In₂Ga₂PSb₃ (space group #8), P_Sb⁰ defect (site 6 of 6), calculated in a cell of 48 atoms by MS1 => calculated energy gap between occupied and unoccupied states 0.000 eV
Pd₂TlSe₃ (space group #164), Al_Tl defect, 25% Al doping by hybrid DFT (HSE06) => calculated energy gap between occupied and unoccupied states 0.000 eV